Computed values

Crystal & Space group & Case & Functional & Remark & Result & measured \\
\hline
ScGe$_{2}$TaO$_{8}$ & I$\bar{4}$m2 & - & GGA-PBEsol & - & hole mass (harmonic mean over directions) 2.620 m_e; shear modulus (Hill average) 88.52 GPa; Young's modulus (Hill average) 233.2 GPa; elastic constant C11 362.2 GPa; elastic constant C12 90.17 GPa & - \\
YScIn2N4 & P4/mmm & - & PET-OMat-S (machine-learned potential) & - & shear modulus (Hill average) 102.5 GPa; Young's modulus (Hill average) 252.5 GPa; elastic constant C11 283.0 GPa; elastic constant C12 93.09 GPa; elastic constant C13 100.4 GPa; elastic constant C33 258.8 GPa & - \\
Cu3Au-type Ni$_{3}$In & - & - & r²SCAN & - & lowest optical phonon at the zone centre (negative if imaginary) 137.9 cm⁻¹ & - \\
HfSi$_{2}$GeO$_{8}$ & Cmm2 & P = 1.5 GPa & PET-OMAD-S (machine-learned potential) & - & volume 9.3 Å³/atom & - \\
Pb$_{2}$Cd$_{2}$S$_{3}$Te & Cm & - & HSE & - & lattice constant a 13.61 Å; lattice constant b 4.038 Å; lattice constant c 7.695 Å; density 6.813 g/cm³; mean distance to the nearest neighbour 2.720 Å; β of the conventional cell 95.90 ° & - \\
Mg$_{2}$ZrN$_{2}$ & P$\bar{3}$m1 & -3% axial strain in the [0001] direction & r²SCAN & - & lowest optical phonon at the zone centre (negative if imaginary) 174.0 cm⁻¹ & - \\
Mg4STe3 & Cm & +2% biaxial strain in the (001) plane, other dimensions held & GGA-PBEsol & without LO-TO splitting & highest zone-center phonon frequency 304 cm-1 & - \\
Fe$_{3}$Ga & Immm & +2% uniaxial deformation along [010], cell otherwise fixed & GGA-PBEsol & - & lowest optical phonon at the zone centre (negative if imaginary) 130.8 cm⁻¹ & - \\
Ti$_{2}$GaS & R3m & - & r²SCAN & - & volume 16.1 Å³/atom & - \\
NaAgF6 & R-3m & at 1.5 GPa & GGA-PBEsol & - & volume 12.8 Å³/atom & - \\
Ca$_{2}$MgAsSb & Cmc2$_{1}$ & - & GGA-PBEsol & doubtful & mean electronic relative permittivity 10.11; long-wavelength refractive index (mean over directions) 3.179 & - \\
CaMgS$_{2}$O$_{8}$ & R$\bar{3}$ & - & evGW0@r2SCAN & - & calculated band gap 9.77 eV & - \\
CsKAuSb & P2$_{1}$/m & - & r2SCAN+D3(BJ)-ATM & doubtful: it includes the strain energy of another functional's geometry & formation energy -0.62 eV/atom & - \\
CdNiSnSe$_{4}$ & I$\bar{4}$ & - & MACE-MPA-0 (machine-learned potential) & not the ground state & bulk modulus 24 GPa & - \\
SrCaSF$_{2}$ & P4/mmm & 2/2 superlattice & r2SCAN+D4 & - & volume 17.8 Å³/atom & - \\
InSb (indium antimonide) & P4/nmm & lattice fixed to that of InBi & HSE06+D3(BJ) & - & calculated band gap 0.00 eV & unstrained InSb (ZnS type, F-43m): band gap = 0.17 eV (298 K) \\